zinc-blende GaAs, N–Te defect pair (N_As–Te_As), charge +1, atom: Te with 4 Ga at 2.67 to 2.74 Å, part of the defect / r2SCAN meta-GGA / Bader charge of Te (ground state) -0.50 e